α-AlF3(01-12) with one added AlF3 unit, ligand transfer F* + HBr → Br* + HF, which hands Br to the added Al atom (originally bonded to 5 F), 1.92 nm² cell by r2SCAN+rVV10 (remark: not checked against measurements) → adsorption energy before reaction (negative if bound) -1.01 eV, reaction energy (from the separated reactants to the separated products) 0.36 eV, reaction energy (from the separated reactants to the adsorbed products, before desorption) 0.09 eV, desorption energy of the gaseous product 0.26 eV
zinc-blende AlAs (F-43m), interstitial Cl, with the pure elements as reservoirs by r2SCAN with HSE06 band edges (remark: a lower state may be missing; not checked against measurements) → formation energy with Fermi level in mid gap 1.42 eV, most stable charge with Fermi level in mid gap 1 e
hydrogenated amorphous silicon, with 10% H (modelled as H12Si108), one H2O molecule, at one cell's lowest site, centred 2.31 Å from the nearest atom of the undisturbed glass, closest contact H to H 1.94 Å, at rest by r2SCAN+rVV10 (remark: a learned potential made the glass; for the intact gas, which may also react with the glass) → Bader charge of the molecule -0.03 e, longest bond length in the molecule 0.970 Å, largest displacement of an atom of the glass 0.19 Å, strain energy of the glass 0.04 eV
CH3N(ads) → CH2N(ads) + H(ads) on ε-TaN(10-11) (N termination) by r2SCAN+rVV10//rev-vdW-DF2 (remark: the same calculation in rev-vdW-DF2 missed its lab check) → activation barrier from the adsorbed reactant 0.90 eV
additional bismuth atom in the amorphous TaN matrix, relaxed from the largest voids, mean over sites by r2SCAN (remark: a learned potential made the glass) → Bader charge of Bi (at rest) -0.46 e, Bader volume of Bi (at rest) 25.6 Å³, magnetic moment of Bi (at rest) 0.0 μB, distance from Bi to its nearest atom (at rest) 2.68 Å
gas-phase reaction ZnMe(NHEt) → ZnHMe + HN=CHMe by ωB97M(2)//PBE0-D3(BJ) (remark: not checked against measurements) → activation enthalpy at 298 K (one step) 170.6 kJ/mol
reaction Rh(acac)(CO)2* + O* → Rh(acac)(CO)* + CO2* on Rh(111) precovered with 7.6 O per nm², 1.57 nm² cell, acac: acetylacetonate by harmonic transition-state theory on r2SCAN+rVV10//rev-vdW-DF2 (remark: the same calculation in rev-vdW-DF2 missed its lab check on clean surfaces' barriers; the layer rearranges into a higher form than its reference, and a lower one may exist; the search may have missed a lower arrangement of the layer; the barrier may be too low, as DFT didn't follow the whole path; DFT didn't follow the whole path; the slab's lower magnetic state isn't used; may be too fast, as any rise to the separated fragments isn't counted) → log10 of the forward rate constant in s⁻¹ (200 °C, per site at unit coverages) 5.0, log10 of the forward rate constant in s⁻¹ (300 °C, per site at unit coverages) 6.4, log10 of the forward rate constant in s⁻¹ (400 °C, per site at unit coverages) 7.5
rhombohedral Zr3Pd4 (R-3, no. 148), r2SCAN structure by PBEsol + Boltzmann transport with a constant mean free path (remark: the same calculation in r2SCAN missed its lab check; a component's sign depends on the scattering that is assumed) → ordinary weak-field Hall coefficient at 295 K (negative if electron-like) (field along a) 4.39 ×10⁻¹⁰ m³/C, ordinary weak-field Hall coefficient at 295 K (negative if electron-like) (field along c) 1.72 ×10⁻¹⁰ m³/C, ordinary weak-field Hall coefficient at 295 K (negative if electron-like) (averaged over directions) 3.50 ×10⁻¹⁰ m³/C
a-SiO2 of ordinary density, built by bond switching, containing one interstitial Zn atom, charge 0, mean over cells' lowest sites by r2SCAN+rVV10 on r2SCAN geometries (remark: not checked against measurements; the glass is a bond-switching model) → solution energy (against bulk Zn) 1.36 eV, solution energy (against a free Zn atom) -0.33 eV
surface reaction Al(N(CH3)2)I(ads) → Al(N(CH3)2)(ads) + I(ads) on Al3Ti(110) with Al termination by r2SCAN+rVV10//rev-vdW-DF2 (remark: this method puts whole depositions too far uphill) → reaction energy (each species adsorbed separately) 0.85 eV
IrF6(a) → IrF5(a) + F(a) on the Ir(111) facet by rev-vdW-DF2 (remark: this method missed its lab check) → activation barrier from the adsorbed reactant 0.17 eV, energy of the transition state relative to the gas-phase reactant -2.17 eV
isolated Cl adatom on the bare TiN(100) surface by transition-state theory on r2SCAN+rVV10 (remark: this method missed its lab check on barriers; the program warned about an electronic state) → rate per path of hopping in the easiest direction (25 °C) 4e+06 s⁻¹, rate per path of hopping in the easiest direction (100 °C) 5.6e+07 s⁻¹, rate per path of hopping in the easiest direction (250 °C) 1.2e+09 s⁻¹, rate per path of hopping in the easiest direction (400 °C) 6.2e+09 s⁻¹